DFT results

Calculations on Ga_Al near the a-Al$_{2}$O$_{3}$/a-InGaZnO$_{4}$ interface (within a-Al$_{2}$O$_{3}$, 1.3 Å beyond interface 2, first shell of 4 O) with HISS (remark: one site in one model; shallow levels aren't counted) yield a q for E$_{VBM}$ ≤ E$_{F}$ ≤ E$_{CBM}$ in a-InGaZnO$_{4}$ of 0.00 e.